Computed values

amorphous InGaZnO4 (cooled at 3 K/ps), O atom (bonded to 1 In, 1 Ga and 1 Zn; 3.51 Å from the defect) at interstitial H (charge -1; as a hydroxyl; nearest metals Zn at 2.5 Å, In at 2.5 Å, Zn at 2.5 Å, In at 2.6 Å and Zn at 2.6 Å)
functional: r2SCAN meta-GGA
remark: such values missed their lab check; a learned potential made the glass; it may ionize in a larger cell; metals trap two of the electrons, and in HSE06 such forms are almost never as stable as charge +1; includes a lasting rearrangement of the glass
¹⁷O quadrupole coupling constant (C_Q): 5.45 MHz
EFG asymmetry parameter η: 0.10

amorphous Ga-Zn oxide (Ga:Zn = 2:1), O atom (bonded to 1 Ga and 2 Zn at 1.87 to 1.91 Å), defect-free, quenched sample 5
functional: r2SCAN meta-GGA
remark: such values missed their lab check; a learned potential made the glass
¹⁷O quadrupole coupling constant (C_Q): 5.55 MHz
EFG asymmetry parameter η: 0.46

amorphous indium-zinc oxide (2:1 In:Zn), O atom (bonded to 3 In at 2.08 to 2.18 Å), melt-quench model no. 4, without defects
functional: HSE06 on r2SCAN geometries
remark: such values missed their lab check; a learned potential made the glass
¹⁷O quadrupole coupling constant (C_Q): 4.71 MHz

amorphous indium-gallium oxide (2:1 In:Ga), O atom (bonded to 2 In and 1 Ga at 1.87 to 2.20 Å), melt-quench model no. 5, without defects
functional: HSE06 on r2SCAN geometries
remark: such values missed their lab check; a learned potential made the glass
¹⁷O quadrupole coupling constant (C_Q): 4.39 MHz

amorphous indium-gallium oxide (1:1 In:Ga), O atom (bonded to 3 In and 1 Ga; 2.49 Å from the defect) at an O vacancy holding one H (charge -1; as H on metal; the missing O was bonded to 3 In and 1 Ga; nearest metals In at 1.6 Å, Ga at 1.7 Å, In at 2.4 Å, In at 2.4 Å and Ga at 3.6 Å)
functional: HSE06 on r2SCAN geometries
remark: such values missed their lab check; a learned potential made the glass; metals trap two of the electrons, and in HSE06 such forms are almost never as stable as charge +1; the sign means little, as η is near 1
¹⁷O quadrupole coupling constant (C_Q): 3.43 MHz

amorphous gallium-zinc oxide (1:1 Ga:Zn), O atom (bonded to 1 Ga and 3 Zn; 3.16 Å from the defect) at interstitial H (charge +1; as a hydroxyl; nearest metals Zn at 2.5 Å, Ga at 2.5 Å, Ga at 2.5 Å, Ga at 2.6 Å and Zn at 2.8 Å)
functional: HSE06 on r2SCAN geometries
remark: such values missed their lab check; a learned potential made the glass; includes a lasting rearrangement of the glass; the sign means little, as η is near 1
¹⁷O quadrupole coupling constant (C_Q): -3.47 MHz

amorphous 2:1:3 indium-gallium-zinc oxide, O atom (bonded to 1 In, 1 Ga and 2 Zn; 3.15 Å from the defect) at an O vacancy holding two H (charge 0; as two H on metals; the missing O was bonded to 3 In and 1 Zn; nearest metals In at 2.0 Å, In at 2.1 Å, Zn at 2.5 Å, In at 2.6 Å and Zn at 3.2 Å)
functional: r2SCAN meta-GGA
remark: such values missed their lab check; a learned potential made the glass; the sign means little, as η is near 1
¹⁷O quadrupole coupling constant (C_Q): -1.71 MHz
EFG asymmetry parameter η: 0.99

amorphous indium-gallium oxide (1:5 In:Ga), O atom (bonded to 1 In and 3 Ga; 2.97 Å from the defect) at an O vacancy holding one H (charge -1; as H on metal; the missing O was bonded to 3 Ga; nearest metals Ga at 1.8 Å, Ga at 1.8 Å, Ga at 2.6 Å, Ga at 3.4 Å and Ga at 3.5 Å)
functional: HSE06 on r2SCAN geometries
remark: such values missed their lab check; a learned potential made the glass; metals trap two of the electrons, and in HSE06 such forms are almost never as stable as charge +1; includes a lasting rearrangement of the glass
¹⁷O quadrupole coupling constant (C_Q): 3.41 MHz